Relaxed structures from a DFT study of C on Si's site near the interface of SiO2 on the polar faces of 4H-SiC

They can include metastable forms and reference structures, such as a clean host or a free molecule. Learned potentials proposed many of the starting structures, and made any amorphous part.

A periodic cell (C92H8O63Si119), relaxed in r2SCAN:
282
Lattice="11.0972 0 0 -0.4268 11.089 0 -0.8096 0.6209 25.9901" pbc="T T T"
C 4.09 4.605 0.453
C 4.986 1.597 0.579
C 3.177 7.609 0.602
C 8.261 9.055 0.623
C 10.866 0.116 0.729
C 7.977 1.037 0.729
C 1.907 2.372 0.715
C 0.972 5.294 0.69
C 6.165 6.854 0.653
C 5.316 9.798 0.749
C 2.338 10.555 0.709
C 10.021 3.053 0.766
C 7.051 3.883 0.756
C 9.182 6.076 0.783
C 0.186 8.29 0.762
Si 2.767 5.829 1.123
Si 3.66 2.87 1.171
Si 1.478 0.654 1.341
Si 6.616 2.168 1.33
Si 5.753 5.12 1.26
Si 7.855 7.337 1.3
Si 4.885 8.07 1.3
Si 1.904 8.812 1.306
Si 9.981 9.504 1.324
Si 7.037 10.324 1.255
Si 4.054 11.03 1.322
Si 0.621 3.57 1.35
Si 8.749 4.322 1.372
Si -0.219 6.585 1.4
Si 9.649 1.364 1.475
C 3.64 2.882 3.118
C 2.762 5.828 3.088
C 1.482 0.66 3.226
C 6.606 2.145 3.216
C 0.633 3.6 3.232
C 8.747 4.354 3.243
C 5.74 5.106 3.165
C 7.882 7.323 3.194
C 4.887 8.063 3.187
C 1.913 8.799 3.197
C 10.003 9.517 3.217
C 7.041 10.306 3.171
C 4.048 11.027 3.207
C 9.615 1.383 3.31
C -0.214 6.567 3.256
Si 6.179 0.423 3.841
Si 3.198 1.168 3.826
Si 5.321 3.38 3.816
Si 2.357 4.111 3.787
Si 7.448 5.595 3.826
Si 4.458 6.332 3.795
Si 1.507 7.062 3.818
Si 6.599 8.565 3.813
Si 3.616 9.299 3.836
Si 0.626 10.019 3.847
Si 0.224 1.887 3.896
Si 8.31 2.628 3.871
Si 10.459 4.838 3.867
Si 9.589 7.801 3.857
Si 8.735 10.745 3.875
C 6.178 0.411 5.736
C 3.195 1.165 5.736
C 5.322 3.375 5.722
C 2.356 4.115 5.707
C 10.455 4.843 5.749
C 7.452 5.592 5.723
C 4.463 6.336 5.705
C 1.504 7.065 5.721
C 9.593 7.802 5.745
C 6.598 8.559 5.716
C 3.616 9.297 5.736
C 0.629 10.022 5.748
C 0.212 1.889 5.774
C 8.307 2.626 5.753
C 8.733 10.748 5.759
Si 5.739 5.105 6.343
Si 7.874 7.322 6.347
Si 1.492 0.66 6.386
Si 9.589 1.389 6.372
Si 6.595 2.132 6.363
Si 3.623 2.885 6.369
Si 0.652 3.621 6.363
Si 8.738 4.356 6.356
Si 2.772 5.836 6.362
Si -0.206 6.573 6.353
Si 4.892 8.06 6.354
Si 1.916 8.791 6.37
Si 10.02 9.525 6.382
Si 7.024 10.271 6.381
Si 4.045 11.019 6.374
C 9.587 1.386 8.248
C 0.654 3.622 8.246
C 8.74 4.353 8.237
C 5.736 5.107 8.231
C -0.203 6.578 8.234
C 7.871 7.328 8.227
C 1.489 0.664 8.28
C 6.59 2.122 8.25
C 3.622 2.879 8.273
C 2.768 5.836 8.266
C 4.894 8.059 8.254
C 1.915 8.792 8.266
C 10.021 9.53 8.271
C 7.023 10.275 8.277
C 4.042 11.015 8.276
Si 10.048 3.102 8.845
Si 7.001 3.854 8.832
Si 9.171 6.109 8.82
Si 7.883 0.913 8.911
Si 4.891 1.646 8.934
Si 1.919 2.395 8.918
Si 4.042 4.603 8.909
Si 1.061 5.34 8.902
Si 6.172 6.827 8.882
Si 3.196 7.561 8.909
Si 0.207 8.296 8.896
Si 8.306 9.042 8.898
Si 5.317 9.779 8.916
Si 2.34 10.517 8.912
Si -0.654 11.261 8.903
C 10.058 3.09 10.71
C 6.992 3.844 10.687
C 9.17 6.114 10.672
C 7.886 0.918 10.827
C 1.915 2.403 10.83
C 4.045 4.604 10.82
C 1.058 5.336 10.817
C 6.172 6.826 10.784
C 3.198 7.563 10.82
C 0.203 8.291 10.793
C 8.304 9.042 10.798
C 5.316 9.78 10.826
C 2.334 10.519 10.807
C -0.659 11.269 10.8
C 4.887 1.644 10.869
Si 8.739 4.35 11.108
Si 1.479 0.67 11.421
Si 5.777 5.088 11.393
Si -0.249 6.556 11.4
Si 7.888 7.295 11.39
Si 1.906 8.795 11.433
Si 10.023 9.539 11.405
Si 7.027 10.276 11.448
Si 9.596 1.42 11.459
Si 6.612 2.159 11.457
Si 3.607 2.896 11.505
Si 0.611 3.614 11.462
Si 2.77 5.838 11.455
Si 4.906 8.056 11.469
Si 4.028 10.991 11.49
C 8.744 4.332 12.833
C 1.482 0.672 13.284
C 5.819 5.076 13.278
C -0.278 6.527 13.305
C 7.906 7.266 13.288
C 1.887 8.791 13.317
C 10.025 9.554 13.279
C 7.024 10.275 13.341
C 9.591 1.446 13.447
C 6.624 2.171 13.395
C 0.57 3.617 13.425
C 2.788 5.853 13.362
C 4.921 8.05 13.419
C 4.024 10.973 13.421
C 3.587 2.917 13.474
Si 7.641 5.433 13.808
Si 8.361 2.873 13.894
Si 10.2 4.787 13.863
Si 4.556 6.293 13.932
Si 1.427 7.064 13.911
Si 9.602 7.808 13.855
Si 0.626 10.041 13.914
Si 8.734 10.77 13.947
Si 6.172 0.424 13.987
Si 3.167 1.143 13.983
Si 0.231 1.864 14.026
Si 5.352 3.409 13.976
Si 6.666 8.519 13.973
Si 2.249 4.194 14.056
Si 3.562 9.207 14.074
C 8.722 4.402 15.16
H 1.278 7.129 15.36
O 9.543 7.934 15.486
O 6.05 0.438 15.607
O 2.965 1.03 15.617
O 5.51 3.623 15.611
O 4.78 6.161 15.565
O 6.99 8.55 15.607
O 0.69 10.208 15.564
O 8.738 10.505 15.581
O 0.431 1.642 15.694
O 1.988 4.5 15.672
O 3.346 8.931 15.706
Si 8.488 8.99 16.143
H 8.701 4.44 16.247
Si 1.548 0.539 16.267
Si 5.176 4.913 16.535
Si 2.387 5.135 17.121
Si 6.199 0.723 17.178
H 10.34 1.655 17.239
O 2.442 6.755 17.152
Si 3.081 8.256 17.184
O 7.412 1.769 17.369
O 3.868 4.563 17.42
O 6.261 5.304 17.663
O 8.762 8.919 17.708
O 4.858 1.394 17.814
O 4.525 8.199 17.907
O 6.087 10.379 17.879
O 1.267 11.502 17.872
O 9.941 1.426 18.089
O 2.095 9.115 18.149
O 1.48 4.551 18.331
Si 8.535 2.094 18.486
O 8.686 3.715 18.595
O 8.942 6.435 18.731
Si 5.604 9.077 18.719
Si 8.416 7.958 18.956
Si 1.548 10.364 19.038
O 6.806 8.063 19.1
Si 4.535 2.214 19.183
O 2.96 2.565 19.299
Si 5.852 5.059 19.256
O 5.446 3.506 19.384
Si 8.666 5.042 19.531
Si 1.835 3.661 19.657
H 4.802 5.957 19.727
O 0.129 10.13 19.78
O 8.02 1.397 19.863
O 4.981 9.626 20.099
O 0.47 2.963 20.198
O 7.186 5.231 20.159
O 9.141 8.563 20.251
O 2.629 10.675 20.252
O 4.995 1.251 20.391
O 9.746 4.822 20.706
Si 4.191 10.841 20.797
O 2.393 4.601 20.881
Si -1.002 9.71 20.862
Si -0.575 3.534 21.32
Si 8.528 1.101 21.372
O 9.135 10.924 21.364
O 9.447 2.407 21.744
O 1.036 6.64 21.78
O -0.229 9.016 22.115
Si 1.62 5.177 22.188
O 7.21 0.9 22.341
O 4.766 10.75 22.354
O 0.376 4.147 22.512
Si 0.176 7.602 22.759
C 5.647 11.544 23.108
O 9.925 6.784 23.174
O 2.55 5.382 23.5
O 5.394 1.543 23.611
O 8.778 4.469 24.084
O 1.121 7.838 24.061
O 4.273 3.643 24.186
O 3.904 8.14 24.226
O 6.608 8.356 24.213
O 6.083 10.808 24.191
O 2.771 1.503 24.274
O 9.777 2.08 24.308
O 5.11 5.988 24.259
O 2.336 10.056 24.273
O 8.669 10.467 24.274
O 0.019 11.309 24.293
Si 9.546 5.879 24.448
Si 4.237 2.115 24.643
Si 3.748 5.105 24.56
Si 2.419 8.517 24.743
Si 7.248 9.788 24.738
Si 5.311 7.521 24.771
Si 1.532 11.312 24.85
Si 9.643 11.669 24.854
Si 8.78 3.136 25.034
O 7.441 2.142 25.319
O -0.136 5.657 25.258
O 8.501 6.774 25.319
H 1.002 3.003 25.609
H 4.477 10.427 25.644
H 6.278 4.489 25.652
H -0.642 8.857 25.657

A periodic cell (C92H8O63Si119, charge +1, net moment 1 μB), relaxed in r2SCAN:
282
Lattice="11.0972 0 0 -0.4268 11.089 0 -0.8096 0.6209 25.9901" pbc="T T T"
C 4.032 4.599 0.483
C 4.872 1.6 0.648
C 3.12 7.618 0.631
C 8.185 9.051 0.639
C 10.779 0.118 0.736
C 7.896 1.042 0.72
C 0.915 5.295 0.705
C 6.101 6.856 0.681
C 1.828 2.377 0.751
C 9.949 3.053 0.764
C 6.982 3.883 0.77
C 9.125 6.078 0.776
C 0.119 8.289 0.78
C 5.237 9.804 0.795
C 2.245 10.545 0.752
Si 2.707 5.833 1.145
Si 3.566 2.885 1.237
Si 6.544 2.172 1.345
Si 5.693 5.119 1.292
Si 7.797 7.328 1.321
Si 4.822 8.07 1.342
Si 1.832 8.805 1.343
Si 9.917 9.505 1.342
Si 6.966 10.331 1.279
Si 1.391 0.658 1.37
Si 0.546 3.576 1.37
Si 8.687 4.323 1.373
Si -0.28 6.583 1.414
Si 3.959 11.02 1.374
Si 9.571 1.371 1.479
C 2.71 5.831 3.107
C 1.418 0.663 3.248
C 6.547 2.146 3.227
C 3.577 2.888 3.156
C 0.573 3.605 3.249
C 8.693 4.359 3.246
C 5.687 5.107 3.187
C 7.832 7.324 3.207
C 4.834 8.063 3.217
C 1.857 8.797 3.225
C 9.947 9.519 3.23
C 6.986 10.309 3.186
C 3.984 11.026 3.242
C 9.554 1.387 3.314
C -0.267 6.568 3.268
Si 5.268 3.383 3.84
Si 2.297 4.119 3.813
Si 7.399 5.596 3.843
Si 4.406 6.331 3.821
Si 1.454 7.062 3.839
Si 6.55 8.566 3.833
Si 6.124 0.426 3.861
Si 3.136 1.171 3.856
Si 0.164 1.893 3.912
Si 8.256 2.634 3.881
Si 10.404 4.842 3.882
Si 9.54 7.803 3.872
Si 3.561 9.296 3.867
Si 0.571 10.021 3.869
Si 8.683 10.751 3.889
C 5.283 3.377 5.738
C 2.313 4.121 5.726
C 7.414 5.596 5.736
C 4.424 6.338 5.724
C 1.464 7.067 5.737
C 6.561 8.562 5.731
C 6.139 0.414 5.75
C 3.152 1.168 5.756
C 0.17 1.894 5.787
C 8.267 2.631 5.762
C 10.414 4.848 5.761
C 9.556 7.806 5.757
C 3.577 9.298 5.757
C 0.589 10.025 5.764
C 8.695 10.753 5.77
Si 1.451 0.665 6.402
Si 9.551 1.394 6.385
Si 6.559 2.135 6.378
Si 3.584 2.889 6.386
Si 0.612 3.626 6.378
Si 8.701 4.36 6.37
Si 5.704 5.108 6.359
Si 2.735 5.839 6.38
Si -0.243 6.576 6.368
Si 7.84 7.326 6.361
Si 4.857 8.062 6.371
Si 1.878 8.793 6.387
Si 9.982 9.529 6.397
Si 6.988 10.275 6.395
Si 4.008 11.022 6.391
C 8.716 4.358 8.248
C 5.713 5.111 8.243
C -0.227 6.583 8.246
C 7.849 7.333 8.238
C 1.464 0.669 8.292
C 9.562 1.391 8.259
C 6.567 2.126 8.26
C 3.598 2.885 8.285
C 0.629 3.628 8.258
C 2.744 5.841 8.279
C 4.872 8.063 8.266
C 1.891 8.796 8.278
C 9.996 9.535 8.282
C 7 10.28 8.287
C 4.019 11.02 8.287
Si 6.981 3.857 8.843
Si 9.151 6.115 8.832
Si 7.862 0.917 8.922
Si 4.87 1.651 8.944
Si 1.897 2.401 8.93
Si 10.027 3.107 8.856
Si 4.021 4.608 8.921
Si 1.041 5.347 8.916
Si 6.153 6.83 8.893
Si 3.176 7.565 8.921
Si 0.186 8.301 8.909
Si 8.285 9.046 8.911
Si 5.297 9.783 8.927
Si 2.319 10.521 8.922
Si -0.676 11.266 8.915
C 10.052 3.096 10.719
C 6.985 3.848 10.695
C 9.162 6.122 10.682
C 7.879 0.923 10.834
C 1.907 2.411 10.837
C 4.037 4.611 10.829
C 1.052 5.346 10.828
C 6.167 6.83 10.789
C 3.192 7.57 10.829
C 0.194 8.298 10.802
C 8.296 9.048 10.808
C 5.31 9.785 10.832
C 2.328 10.524 10.813
C -0.667 11.276 10.808
C 4.88 1.651 10.873
Si 8.731 4.358 11.115
Si 1.475 0.677 11.424
Si 5.771 5.094 11.4
Si -0.256 6.565 11.414
Si 7.882 7.302 11.402
Si 1.899 8.801 11.439
Si 10.016 9.546 11.415
Si 9.589 1.429 11.468
Si 6.607 2.163 11.466
Si 3.603 2.904 11.511
Si 0.606 3.626 11.472
Si 2.767 5.847 11.469
Si 4.905 8.061 11.473
Si 7.02 10.283 11.457
Si 4.026 11 11.492
C 8.754 4.338 12.839
C 1.495 0.678 13.282
C 5.829 5.078 13.279
C -0.271 6.537 13.318
C 7.914 7.272 13.299
C 1.896 8.798 13.321
C 10.032 9.563 13.286
C 7.033 10.283 13.348
C 9.602 1.457 13.449
C 6.633 2.173 13.401
C 0.582 3.632 13.43
C 2.8 5.862 13.376
C 4.938 8.053 13.412
C 4.039 10.981 13.416
C 3.599 2.922 13.472
Si 7.648 5.441 13.814
Si 8.368 2.882 13.902
Si 10.207 4.797 13.871
Si 4.575 6.3 13.941
Si 1.436 7.073 13.925
Si 9.609 7.819 13.87
Si 0.636 10.05 13.916
Si 8.743 10.783 13.949
Si 6.183 0.429 14.001
Si 3.185 1.149 13.977
Si 0.249 1.878 14.01
Si 5.365 3.412 13.978
Si 6.678 8.529 13.984
Si 3.585 9.216 14.047
Si 2.27 4.199 14.062
C 8.729 4.414 15.164
H 1.284 7.14 15.376
O 9.551 7.955 15.501
O 6.064 0.436 15.625
O 3.007 1.031 15.613
O 5.546 3.618 15.609
O 4.845 6.165 15.571
O 7.006 8.572 15.617
O 0.71 10.223 15.565
O 8.748 10.533 15.581
O 0.489 1.673 15.668
O 2.055 4.489 15.683
O 3.421 8.934 15.671
H 8.707 4.461 16.249
Si 8.504 9.023 16.152
Si 1.585 0.554 16.252
Si 5.252 4.914 16.537
H 10.497 1.821 17.005
Si 2.482 5.143 17.113
O 2.547 6.761 17.12
Si 3.201 8.249 17.136
Si 6.306 0.737 17.184
O 7.513 1.805 17.289
O 3.956 4.568 17.438
O 6.355 5.28 17.657
O 8.789 8.995 17.718
O 1.741 0.432 17.856
O 4.993 1.375 17.91
O 10.11 1.587 17.863
O 4.638 8.214 17.87
O 6.205 10.401 17.903
O 2.234 9.137 18.074
Si 8.705 2.191 18.318
O 1.59 4.585 18.341
O 8.808 3.812 18.467
O 9.047 6.522 18.676
Si 5.688 9.094 18.713
Si 1.617 10.336 18.947
Si 8.476 8.014 18.958
O 6.866 8.073 19.124
Si 4.682 2.215 19.264
O 3.123 2.613 19.335
Si 5.999 5.042 19.263
O 5.633 3.478 19.449
Si 8.816 5.106 19.444
O 0.239 9.914 19.64
O 8.32 1.461 19.71
Si 1.997 3.714 19.657
H 4.937 5.918 19.747
O 7.353 5.255 20.125
O 5.017 9.634 20.092
O 0.652 2.989 20.183
O 2.638 10.691 20.203
O 9.147 8.621 20.283
O 5.046 1.232 20.52
O 9.946 4.901 20.573
Si 4.165 10.81 20.749
Si -0.851 9.679 20.798
O 2.527 4.68 20.879
Si 8.896 1.168 21.187
Si -0.403 3.628 21.244
O 9.568 11.069 21.227
O 9.645 2.518 21.683
O 1.117 6.701 21.783
O 7.624 0.787 22.11
O -0.152 9.013 22.098
Si 1.719 5.245 22.168
O 4.594 10.555 22.405
O 0.483 4.222 22.48
Si 0.201 7.602 22.764
O 9.946 6.778 23.163
C 5.006 11.217 23.425
O 2.584 5.436 23.52
O 4.9 1.248 23.73
O 8.739 4.487 24.087
O 1.095 7.865 24.097
O 4.22 3.606 24.215
O 6.53 8.35 24.216
O 5.894 10.77 24.221
O 9.717 2.083 24.306
O 5.082 5.975 24.303
O 3.865 8.172 24.255
O 2.309 10.115 24.325
O 8.483 10.526 24.253
O -0.121 11.184 24.333
O 2.471 1.6 24.392
Si 9.524 5.891 24.443
Si 3.723 5.096 24.605
Si 3.943 2.15 24.789
Si 5.248 7.508 24.809
Si 2.379 8.55 24.782
Si 7.16 9.75 24.775
Si 1.379 11.295 24.906
Si 9.525 11.67 24.86
Si 8.713 3.144 25.022
O 7.354 2.143 25.299
O -0.172 5.658 25.272
O 8.479 6.802 25.311
H 0.935 3.018 25.646
H 6.213 4.489 25.667
H -0.694 8.857 25.674
H 4.351 10.416 25.699

A periodic cell (C92H8O63Si119, charge +1, net moment 1 μB), relaxed in r2SCAN:
282
Lattice="11.0972 0 0 -0.4268 11.089 0 -0.8096 0.6209 25.9901" pbc="T T T"
C 4.13 4.637 0.466
C 5.027 1.632 0.628
C 3.205 7.634 0.622
C 1.944 2.404 0.737
C 1.006 5.325 0.712
C 6.207 6.887 0.678
C 8.318 9.077 0.678
C 2.378 10.593 0.743
C 10.911 0.146 0.764
C 8.013 1.067 0.752
C 10.057 3.083 0.792
C 7.088 3.914 0.78
C 9.22 6.108 0.798
C 0.226 8.321 0.786
C 5.354 9.826 0.763
Si 2.799 5.858 1.15
Si 3.689 2.913 1.208
Si 5.789 5.15 1.288
Si 7.893 7.354 1.345
Si 4.916 8.096 1.324
Si 1.941 8.841 1.335
Si 7.071 10.348 1.289
Si 1.52 0.689 1.381
Si 6.66 2.206 1.374
Si 0.657 3.603 1.378
Si 8.784 4.356 1.397
Si -0.182 6.614 1.426
Si 10.035 9.533 1.373
Si 4.091 11.053 1.362
Si 9.688 1.393 1.503
C 3.668 2.911 3.141
C 2.789 5.854 3.107
C 6.636 2.173 3.244
C 5.767 5.134 3.185
C 7.91 7.348 3.223
C 4.914 8.09 3.205
C 1.942 8.827 3.22
C 10.036 9.544 3.249
C 7.07 10.333 3.192
C 4.079 11.053 3.234
C 1.512 0.689 3.254
C 9.641 1.409 3.33
C 0.66 3.627 3.253
C 8.775 4.383 3.262
C -0.188 6.595 3.276
Si 5.348 3.409 3.844
Si 2.382 4.139 3.814
Si 4.483 6.358 3.819
Si 1.533 7.089 3.843
Si 6.623 8.589 3.84
Si 6.208 0.45 3.87
Si 3.227 1.196 3.856
Si 0.251 1.915 3.923
Si 8.339 2.657 3.898
Si 10.485 4.866 3.891
Si 7.474 5.619 3.854
Si 9.617 7.826 3.887
Si 3.642 9.323 3.864
Si 0.657 10.046 3.879
Si 8.764 10.772 3.903
C 5.341 3.399 5.742
C 2.374 4.139 5.727
C 7.47 5.615 5.743
C 4.481 6.36 5.723
C 1.522 7.088 5.739
C 6.616 8.582 5.736
C 6.199 0.434 5.756
C 3.215 1.189 5.756
C 0.23 1.913 5.793
C 8.327 2.65 5.773
C 10.473 4.866 5.767
C 9.612 7.825 5.767
C 3.635 9.32 5.756
C 0.649 10.046 5.771
C 8.751 10.771 5.779
Si 1.51 0.684 6.408
Si 9.606 1.412 6.394
Si 6.613 2.156 6.386
Si 3.641 2.908 6.391
Si 0.668 3.645 6.385
Si 8.755 4.38 6.379
Si 5.756 5.129 6.366
Si 2.789 5.859 6.383
Si -0.189 6.595 6.375
Si 7.891 7.345 6.37
Si 4.91 8.082 6.377
Si 1.934 8.813 6.393
Si 10.037 9.547 6.405
Si 7.041 10.293 6.404
Si 4.064 11.041 6.397
C 5.745 5.127 8.249
C 7.88 7.348 8.245
C 1.498 0.684 8.295
C 9.595 1.406 8.264
C 6.6 2.142 8.266
C 3.633 2.9 8.289
C 0.663 3.643 8.262
C 8.748 4.374 8.254
C 2.778 5.855 8.281
C -0.194 6.597 8.25
C 4.905 8.078 8.272
C 1.925 8.811 8.283
C 10.028 9.55 8.287
C 7.031 10.294 8.293
C 4.054 11.034 8.293
Si 9.179 6.129 8.839
Si 7.89 0.931 8.928
Si 1.927 2.416 8.931
Si 10.055 3.122 8.86
Si 7.008 3.873 8.851
Si 4.051 4.623 8.928
Si 1.07 5.362 8.919
Si 6.181 6.845 8.902
Si 3.205 7.579 8.926
Si 0.214 8.316 8.912
Si 8.311 9.061 8.917
Si 5.325 9.797 8.937
Si 2.349 10.537 8.926
Si -0.648 11.28 8.918
Si 4.9 1.665 8.951
C 10.056 3.107 10.721
C 6.991 3.858 10.703
C 9.169 6.131 10.688
C 7.883 0.932 10.838
C 1.915 2.422 10.835
C 4.046 4.62 10.837
C 1.06 5.357 10.829
C 6.173 6.839 10.801
C 3.201 7.577 10.832
C 0.2 8.308 10.802
C 8.299 9.057 10.813
C 5.316 9.793 10.845
C 2.336 10.536 10.815
C -0.662 11.285 10.809
C 4.888 1.659 10.881
Si 8.738 4.366 11.122
Si 1.478 0.689 11.419
Si 5.777 5.102 11.413
Si -0.251 6.573 11.414
Si 7.888 7.309 11.409
Si 1.904 8.809 11.432
Si 10.015 9.554 11.413
Si 9.589 1.434 11.466
Si 6.611 2.172 11.472
Si 3.607 2.91 11.512
Si 0.609 3.634 11.463
Si 2.772 5.854 11.473
Si 4.906 8.066 11.485
Si 7.023 10.292 11.468
Si 4.028 11.008 11.503
C 8.736 4.347 12.847
C 1.47 0.69 13.275
C 5.814 5.084 13.3
C -0.288 6.543 13.318
C 7.899 7.278 13.307
C 1.877 8.804 13.306
C 10.008 9.565 13.284
C 9.573 1.455 13.441
C 6.617 2.179 13.411
C 0.56 3.635 13.41
C 2.783 5.865 13.385
C 4.913 8.055 13.434
C 7.012 10.289 13.366
C 4.015 10.988 13.436
C 3.58 2.926 13.475
Si 7.635 5.444 13.827
Si 8.353 2.885 13.903
Si 10.195 4.8 13.871
Si 1.417 7.081 13.914
Si 9.592 7.823 13.877
Si 0.611 10.053 13.883
Si 6.159 0.438 14.015
Si 3.152 1.158 13.984
Si 0.206 1.888 13.993
Si 5.343 3.413 13.987
Si 2.24 4.196 14.049
Si 4.554 6.298 13.965
Si 6.654 8.529 13.987
Si 8.724 10.78 13.966
Si 3.55 9.218 14.059
C 8.722 4.408 15.174
H 1.248 7.165 15.359
O 9.524 7.952 15.511
O 0.648 10.226 15.524
O 6.023 0.476 15.643
O 2.919 1.055 15.62
O 5.492 3.598 15.627
O 4.794 6.144 15.602
O 6.963 8.556 15.623
O 8.719 10.512 15.606
O 0.366 1.681 15.655
O 1.967 4.459 15.666
O 3.323 8.927 15.68
Si 1.468 0.575 16.194
Si 8.457 8.996 16.168
H 8.707 4.444 16.262
Si 5.155 4.875 16.564
Si 2.364 5.103 17.104
O 2.416 6.713 17.099
Si 2.959 8.241 17.121
Si 6.143 0.698 17.227
H 10.3 1.601 17.395
O 3.836 4.525 17.434
O 7.33 1.763 17.486
O 6.223 5.192 17.736
O 8.677 8.903 17.746
O 1.478 0.436 17.795
O 4.802 1.296 17.934
O 1.813 9.051 17.938
O 6.045 10.337 17.887
O 4.338 8.254 17.959
O 9.853 1.381 18.221
O 1.446 4.568 18.327
Si 8.466 2.106 18.57
O 8.665 3.716 18.665
Si 5.49 9.065 18.721
O 8.844 6.442 18.792
Si 1.262 10.284 18.826
Si 8.279 7.953 18.986
O 6.664 8.017 19.088
Si 4.445 2.124 19.29
O 2.89 2.555 19.29
Si 5.789 4.944 19.32
O 5.409 3.382 19.51
Si 1.822 3.695 19.649
Si 8.602 5.049 19.593
O -0.127 10.03 19.612
H 4.726 5.837 19.766
O 7.966 1.46 20.002
O 2.354 10.592 19.977
O 4.877 9.648 20.103
O 0.449 3.037 20.209
O 7.119 5.166 20.227
O 8.909 8.577 20.334
O 4.704 1.131 20.555
Si 3.796 10.685 20.684
O 9.703 4.878 20.765
Si 9.985 9.665 20.833
O 2.418 4.624 20.869
Si -0.54 3.635 21.349
Si 8.664 1.184 21.415
O 9.134 10.94 21.422
O 9.545 2.463 21.811
O 1.092 6.684 21.779
O -0.241 9.012 22.039
Si 1.685 5.225 22.185
O 3.849 10.189 22.249
O 7.359 1.113 22.55
O 0.422 4.226 22.532
Si 0.206 7.635 22.742
O 9.96 6.817 23.179
C 6.533 0.845 23.504
O 2.627 5.412 23.492
O 5.484 1.562 23.66
O 1.137 7.899 24.047
O 8.818 4.509 24.109
O 4.349 3.677 24.208
O 6.604 8.463 24.236
O 2.871 1.512 24.285
O 9.79 2.101 24.341
O 5.179 6.024 24.281
O 3.923 8.14 24.264
O 2.37 10.085 24.341
O 8.755 10.484 24.314
O 6.236 10.915 24.264
O 0.084 11.389 24.311
Si 9.581 5.929 24.464
Si 3.807 5.15 24.575
Si 4.264 2.186 24.743
Si 5.341 7.558 24.806
Si 2.439 8.535 24.765
Si 7.38 9.775 24.831
Si 10.142 0.621 24.902
Si 1.587 11.352 24.894
Si 8.826 3.188 25.069
O 7.458 2.201 25.333
O -0.107 5.707 25.278
O 8.523 6.827 25.328
H 1.037 3.036 25.632
H 6.314 4.52 25.677
H -0.604 8.891 25.681
H 4.49 10.451 25.66
